Calculated properties

crystal  system  functional  remark  ¹⁷O quadrupolar coupling constant C_Q [MHz]  η_Q
amorphous InGaZnO4 (cooled at 270 K/ps)  O atom (bonded to 2 In and 1 Ga; to 3 In and 1 Ga without the defect; 3.22 Å from the defect) at an O vacancy holding two H (charge +2; as one H on metal and a hydroxyl; the missing O was bonded to 2 In and 1 Ga; nearest metals Ga at 1.8 Å, In at 2.4 Å, Zn at 2.9 Å, In at 3.0 Å and In at 3.7 Å)  r²SCAN  such values missed their lab check; a learned potential made the glass  4.17  0.44